Simulation summary

At the r2SCAN+rVV10 level, isolated Ca atom on a suspended pristine 1T-SnS₂ monolayer (where it lands) shows a Bader charge of Ca of 1.50 e, a Ca magnetic moment (Hirshfeld) of 0.00 Bohr magnetons, a net magnetic moment (spin) of 0 Bohr magnetons, a shortest Ca–S interatomic distance of 2.66 Å and a shortest Ca–Sn interatomic distance of 3.04 Å. According to DFT (r2SCAN), decohesion at a (111) layer of calcium atoms substituting for aluminum in Al [Fm3̄m, cubic] (3.63 Ca per nm² or 1 per 4 primitive cells of the plane, neutral cell, cut between atomic planes 2.30 Å apart, with Ca on the relaxed surface after cleaving) has a Bader charge on Ca of 1.27 e, a d_min(Ca-Al) of 3.076 Å and a z(Ca) − z(topmost host atom) of 1.23 Å. According to DFT (r2SCAN), the vacancy-vacancy pair (V_Ca–V_F) in fluorite CaF₂ (charge -1, atom: Ca with 7 F at 2.22 to 2.35 Å, 2.5 Å from the defect) has a ground-state q_Bader(Ca) of 1.67 e and a Ca Bader charge variation ΔQ with respect to the perfect lattice of -0.02 e. According to r2SCAN+rVV10, single Ca atom on free-standing ML 1H-MoS₂ with an in-plane S divacancy, both vacancies in the top face at adjacent sites (where it lands from below) has a Bader charge of Ca of 1.51 e, a Ca magnetic moment (Hirshfeld) of 0.00 Bohr magnetons, a net magnetic moment (spin) of 0 Bohr magnetons and a shortest Ca–S interatomic distance of 2.56 Å. According to r2SCAN+rVV10, isolated Ca atom on a suspended pristine 1T-HfSe₂ monolayer (where it lands) has a Bader charge of Ca of 1.49 e and a shortest Ca–Se interatomic distance of 2.69 Å. According to DFT (r2SCAN), Ca on Ga's site at the intrinsic stacking fault on (111) in GaN [F-43m] (charge -1) has a Q_Bader(Ca), site nearest the fault plane of 1.44 e, a d_NN(Ca), site closest to fault plane of 2.215 Å, a net atomic charge of Ca from Bader analysis, far from the fault of 1.43 e and a d_NN(Ca) far from the fault of 2.21 Å. At the DFT (r2SCAN) level, decohesion at a (0001) layer of calcium atoms substituting for ruthenium in Ru [P6₃/mmc, hexagonal] (3.95 Ca per nm² or 1 per 4 primitive cells of the plane, neutral cell, cut between atomic planes 2.13 Å apart, with Ca in the crystal before cleaving) shows a Bader charge on Ca of 1.12 e, a d_min(Ca-Ru) of 2.704 Å and a dilation normal to the plane of the sheet of 0.18 Å. According to r2SCAN+rVV10, Ca (single atom) / free-standing pristine 1L InSe (where it lands) has a Bader charge of Ca of 1.45 e and a shortest Ca–Se interatomic distance of 2.77 Å.